Compound; Case; Theory; Remark; TS energy shift, covered minus clean surface, gas-referenced [eV]
the reaction Mo(C6H6)* → Mo* + C6H6* on Mo(110) precovered with 4.5 CN per nm²; 1.12 nm² cell; optB88-vdW//rev-vdW-DF2; "the same calculation in rev-vdW-DF2 missed its lab check on clean surfaces' barriers; the layer rearranges into a higher form than its reference, and a lower one may exist; the clean surface was searched harder than the layer; only an estimate, as no saddle converged; it binds differently on the clean surface"; 1.66
reaction NH3* → NH2* + H* on Ru(0001) precovered with 1.3 chd per nm²; 1.59 nm² cell, chd: 1,3-cyclohexadiene; RPBE//rev-vdW-DF2; "the search may have missed a lower arrangement of the layer; the clean surface's cell may differ in width"; 0.14